{"formula": "interstitial H in amorphous InGaZnO4 (cooled at 3 K/ps)", "case": "mean over O sites bonded to 4 In", "xc": "r2SCAN meta-GGA", "remark": "a learned potential made the glass; not checked against measurements", "ΔE relative to the O-site average, q = +1 [eV]": 0.31}